DFT results

## cobalt iron fluoride CoFe$_2$F$_6$ (space group P4$_2$/mnm)
r2SCAN+U results
formation energy: -2.48 eV/atom